{"compound": "DyCr₂Si₂C", "space_group": "P4/mmm, #123", "method": "r2SCAN meta-GGA", "bulk modulus [GPa]": 157}
{"compound": "Ba₂CdRuO₆", "space_group": "Fm3̄m, #225", "system": "u: 8.1, double counting: following, bands: pbesol, kelvin: 600", "method": "PBEsol+DMFT at 600 K with U = 8.1 eV", "magnetic ions' share of the states at the poorer edge of the gap by DMFT, taken as 0 if there is no gap or a wide band sets it [%]": 0.00}
{"compound": "Ca₂HgAs₂", "space_group": "Cmc2₁, #36", "method": "r²SCAN+rVV10", "computed least direct gap [eV]": 0.64}
{"compound": "Zr2CoGe2", "space_group": "C2/m", "method": "r2SCAN meta-GGA", "net moment [μB per atom]": 0.00}
{"compound": "NaGdTi₂O₆(010) surface", "space_group": "Pmn2₁, #31", "method": "r2SCAN meta-GGA", "ionization potential [eV]": 6.94}
{"compound": "NdCoZn4", "space_group": "P-6m2", "system": "(21-31) surface", "method": "r2SCAN meta-GGA", "surface energy [J/m²]": 1.31}
{"compound": "FeAlF₅", "space_group": "Immm, #71", "system": "gap: HSE06, wavelength: 589, thickness: 500", "method": "r²SCAN+U", "computed Kane energy of the transition across the least direct gap [eV]": 0.00}
{"compound": "Sm₄InSe₂", "space_group": "Cmcm, #63", "method": "r²SCAN+rVV10", "energy of formation [eV per atom]": -1.40}
{"compound": "Sr₃As₄(010) surface", "space_group": "Fdd2, #43", "method": "r2SCAN meta-GGA", "surface energy [J/m²]": 0.55}
{"compound": "PrPdSn", "space_group": "Pnma, #62", "method": "r2SCAN meta-GGA", "remark": "4f moments left out", "net moment [μB per atom]": 0.00}
{"compound": "MgAuSb", "space_group": "F4̄3m, #216", "method": "r2SCAN meta-GGA", "volume [Å³ per atom]": 22.6}
{"compound": "CaRuO4", "space_group": "P-1", "method": "r2SCAN meta-GGA", "bulk modulus [GPa]": 84}
{"compound": "Co3MnO8", "space_group": "P63mc", "method": "r²SCAN+U", "density [g/cm³]": 5.22, "energy above competing phases [meV/atom]": 153}
{"compound": "SrMn7O12", "space_group": "Im-3", "method": "r2SCAN meta-GGA", "bulk modulus [GPa]": 209}
{"compound": "tau-MnAl(101) surface", "space_group": "P4/mmm, #123", "method": "r2SCAN meta-GGA", "surface energy [J/m²]": 1.61}
{"compound": "AgAlSeS", "space_group": "Pmm2", "method": "r²SCAN+rVV10", "density [g/cm³]": 4.53, "energy above competing phases [meV/atom]": 44, "cohesive energy [eV/atom]": 3.93}
{"compound": "LiPbCl3", "space_group": "R3c", "method": "r²SCAN+rVV10", "volume [Å³ per atom]": 23.7}
{"compound": "YNiH3", "space_group": "Cmcm", "method": "r2SCAN meta-GGA", "net moment [μB per atom]": 0.16}
{"compound": "LuMnSn₂", "space_group": "Pbam, #55", "method": "r2SCAN meta-GGA", "bulk modulus [GPa]": 70}
{"compound": "FeNb2O6", "space_group": "Pbcn", "method": "r²SCAN+U", "remark": "the magnetic order is undecided", "net moment [μB per atom]": 0.00}
{"compound": "YCo₂Si", "space_group": "Pnma, #62", "method": "r2SCAN meta-GGA", "shear modulus [GPa]": 54, "Young's modulus [GPa]": 141}
{"compound": "ordered Cd₀.₇₅Zn₀.₂₅Te", "space_group": "I4̄2m, #121", "method": "HSE06 hybrid DFT", "computed least direct gap [eV]": 1.71}
{"compound": "Ti2NH", "space_group": "P3m1", "method": "r2SCAN meta-GGA", "volume [Å³ per atom]": 9.6}
{"compound": "CuCdAlS₃", "space_group": "C222₁, #20", "method": "r2SCAN meta-GGA", "shear modulus [GPa]": 27, "Young's modulus [GPa]": 73.6}